Formula	Case	Functional	Remark	VBM depth below vacuum [eV]
AlGaTeSe	2D sheet	PBE0@PBE	doubtful	5.87